r²SCAN+rVV10 predicts that Ti$_4$Pb$_2$O$_9$F$_2$ [C2/m] has a volume per atom of 12.3 Å³ per atom.
r2SCAN predicts that Zn$_3$Fe$_{13}$ [Amm2] has a formation energy per atom of 0.02 eV atom⁻¹.
r2SCAN gives Be3N2 [Ia-3] a mass density of 2.74 g/cm3, an energy relative to the most stable decomposition products of -1212 meV/atom and an atomization energy per atom of 5.41 eV atom⁻¹. Experiment gives it a density of 2.71 g/cm³ (cubic).
r2SCAN gives CaCTeO$_5$ [Pbca] a total magnetic moment per atom of 0.00 μ_B/atom.
r2SCAN predicts that GaFe$_3$Ge$_2$ [P6/mmm] has a total magnetic moment per atom of 0.00 μ_B/atom.
r2SCAN gives Al$_4$FeGd(001) [P2$_1$/m] a surface energy γ of 1.42 J/m^2.
r²SCAN+DMFT at 600 K with a fixed double counting gives Rb2CrSe3 [Cmcm] (double counting: fixed, kelvin: 600) a relative DMFT spectral weight of the magnetic ions at the poorer gap edge (taken as 0 for no gap or a gap set by a wide band) of 0.00 %.
the RPA on formation and cohesion (on r²SCAN's orbitals) predicts that Sr$_4$Ba$_3$O$_7$ [Immm] has a RPA atomization energy per atom of 4.95 eV atom⁻¹ and a RPA formation energy of -2.90 eV atom⁻¹.
r2SCAN predicts that Fe$_7$Ge [R$\bar{3}$m] has a formation energy per atom of -0.05 eV atom⁻¹.
r²SCANh predicts that Ca2NiOsO6 [P21/c] has a formation energy per atom of -2.13 eV atom⁻¹.
r2SCAN gives MnCu$_4$S$_4$ [I$\bar{4}$2m] a max. atomic moment of 3.44 μ_B, a magnetisation μ$_{0M}$ of 0.23 T, a Fermi-level spin polarization magnitude of 100 % and an energy advantage of parallel spin alignment over the best alternative arrangement of 37 meV per magnetic atom.
the RPA on formation and cohesion (on r²SCAN's orbitals) gives Ca3Ge [Pm-3m] a RPA atomization energy per atom of 2.42 eV atom⁻¹ and a RPA formation energy of -0.291 eV atom⁻¹.